| Crystal | Case | Method | Remark | N↑ − N↓ [μ_B] |
|---|---|---|---|---|
| interstitial calcium impurity in amorphous hydrogenated silicon-rich nitride (SiN:H, 13% H) | for q = 0, averaged over cells with only the lowest-energy site of each counted | DFT-r2SCAN | the glass is a bond-switching model | 0.0 |